We ran scalar-relativistic r2SCAN on a pair of neutral C and Ag atoms in vacuum (zero of energy at infinitely separated atoms, lowest electronic state obtained) (remark: not checked against measurements) and found that its pair interaction energy at an interatomic distance of 1.6 Å is -0.449 eV and its pair interaction energy at an interatomic distance of 1.8 Å is -1.742 eV.

We ran r2SCAN+rVV10 on the reaction In-O-H* + Hf(NMe2)4 → In-O-Hf(NMe2)3* + HNMe2 (next cycle's ligand exchange; following O-H* + InMe3 → O-InMe2* + CH4 and then O-InMe2* + H2O → O-InMe(OH)* + CH4 and then O-InMe(OH)* + H2O → O-In(OH)2* + CH4; the grafted In is bonded to one O and one OH of the surface) on α-cristobalite SiO₂(101) with single silanols (one OH per surface Si) at 4.9 per nm² (1.63 nm² surface cell) (remark: this method missed its lab check on barriers; a barrierless path may exist; a lower path may exist) and found that its transition-state energy relative to the adsorbed state is 0.46 eV, its energy of the transition state above the separated reactants is -1.84 eV, its reverse barrier from the adsorbed products is 1.08 eV and its energetic span δE, max(E_j − E_i) with state j after state i, desorption included is 1.47 eV.